First-principles data

r2SCAN+rVV10 predicts that Sn replacing Al in Al1 In1 Te3 (R3m) (1/7 substitution) has an average DOS within approximately ±0.4 eV of the Fermi level of 0.242 states/eV per atom.
hybrid DFT (HSE06) predicts that the In1 N1 Sc2 (0 0 1) surface (Cmcm) (t_film = 4.5 Å) has a theoretical bandgap energy of 0.0 eV.
DFT (r2SCAN) predicts that a neutral vacancy on the Hf sublattice (site 1 of 2) in C2 Cu1 Ga1 Hf4 (P-6m2) (32-atom supercell) has a mean outward relaxation of the nearest neighbours around the defect of 0.145 Å and a displacement d_max of the most displaced host atom of 0.309 Å.
DFT (r2SCAN) gives Y replacing In in zinc-blende InN (1/16 substitution) (remark: doubtful: it includes the strain energy of another functional's geometry) a ΔE_sub of -3.1 eV.